crystal & space group & method & remark & HfZr₂Ag–HfZr₂Au mixing energy (P4/mmm endmembers as reference) [meV/atom] \\
\hline
Hf2Zr4AgAu & P4/mmm & DFT (LDA) & doubtful: it includes the strain energy of another functional's geometry & -2.159 \\